Calculated properties

When an O atom (bonded to 4 Zn; 3.30 Å from the defect) at interstitial H (charge -1; as H on metal; nearest metals Ga at 1.6 Å, Ga at 2.5 Å, Zn at 2.7 Å, Ga at 2.8 Å and Zn at 3.0 Å) in amorphous GaZnO_x (Ga/Zn = 1/1) is calculated with r²SCAN (remark: not checked against measurements; a learned potential made the glass; usually not the lowest form at this charge; includes a lasting rearrangement of the glass; without the cell's charged background, about 0.2 eV higher per unit of positive charge; with the core hole its sign may differ), the initial-state ΔBE(O 1s) vs. the O mean in the defect-free film is -0.16 eV and the initial-state oxygen 1s core-electron binding energy minus that of the same atom without the defect is 0.01 eV.